DFT results

Q: What does HSE06 hybrid DFT give for Cl incorporated on the C sublattice (Cl(C)) in 3C-silicon carbide (3C polytype, charge +2, spin 1/2, about Td symmetry, nucleus: C with 4 Si at 1.87 to 1.89 Å, 3.57 Å from the atom with the most spin, mean of 6 alike) (remark: the cell is far too small for this state)?
A: The isotropic ¹³C hyperfine coupling constant is 18.3 MHz, the dipolar part of the ¹³C hyperfine interaction, (A∥ − A_iso)/2 is -0.04 MHz, the local spin population from Voronoi analysis is 0.003 electrons and the net s-electron spin within the atom's projector augmented-wave sphere is 0.002 electrons.